Computed values

We ran r2SCAN molecular dynamics on one impact of a neutral 5 eV H atom on H-passivated 2×1 Si(100) surface with each dimer atom capped by a single H (normal incidence, aimed 0.1 Å from the highest Si atom, on a line passing 0.58 Å from an H 1.4 Å above the top and 0.10 Å from an Si at the top, slab at 0 K, depths below the host's highest atom, negative above it) (remark: one trajectory, not a mean) and found that its projectile depth after 0.3 fs is -4.16 Å, its projectile depth after 2.3 fs is -3.53 Å, its projectile depth after 4.4 fs is -2.90 Å, its projectile depth after 6.4 fs is -2.27 Å, its projectile depth after 8.7 fs is -1.59 Å and its projectile depth after 11.5 fs is -1.05 Å.